- Rb2K2ZnBi2 (space group R-3m): r2SCAN+rVV10 enthalpy of formation -0.46 eV atom⁻¹
- GaAu6Ba2Si (space group Fm-3m): DFT (r2SCAN) enthalpy of formation -0.53 eV atom⁻¹
- PbVO6P (space group P21/c): DFT (r2SCAN) enthalpy of formation -2.29 eV atom⁻¹
- Fr2Ag2SeS (space group P21/m): r2SCAN+rVV10 enthalpy of formation -0.73 eV atom⁻¹